DFT results

| compound | case | functional | remark | E_B(Hf 4f7/2) (adsorbate-free surface E_vac = 0, calibrated to one experimental line) [eV] |
|---|---|---|---|---|
| clean monoclinic HfO2(-111) slab | surface Hf atom (bonded to 6 O, and to N of the adsorbate; 0.9 Å below the adsorbate-free surface's top heavy atom; one of 3 alike) beside the adsorbed product of the step Zr(NMe2)4 → Zr(NMe2)3* + NMe2*, θ = 0.76 nm⁻² | HSE06 ΔSCF on r²SCAN+rVV10 geometries | its lab check passed, but had no case like this; its calibration, in a metal, may not carry over; the product may have lower forms; less sure for a transition metal in a compound | 21.52 |